Calculated properties

HSE06 on r²SCAN geometries predicts that a Zn atom (bonded to 4 O and 1 H; to 4 O without the defect; 2.12 Å from the defect) at interstitial H (charge -1; as H on metal; nearest metals In at 1.8 Å, Zn at 1.9 Å, Zn at 2.1 Å, Zn at 2.3 Å and In at 3.2 Å) in amorphous InGaZnO4 (cooled at 3 K/ps) (remark: such values missed their lab check; a learned potential made the glass; usually not the lowest form at this charge; includes a lasting rearrangement of the glass) has a C_Q (e²qQ/h) of ⁶⁷Zn of 21.2 MHz.